Calculated properties

r²SCAN predicts that one extra Ir atom in ZrB$_2$ (P6/mmm, No. 191) (on a B site, having kicked out the B atom) has an atomic magnetic moment of iridium of 0 μ_B, a defect relaxation volume of 29.6 Å^3, a minimum Ir-B distance of 2.05 Å and a minimum Ir-Zr distance of 2.65 Å.